Simulation summary

pyroxene-type BiGaO3(001), 5.0 Å thick film / vdW-DF / VBM depth below vacuum: 4.97 eV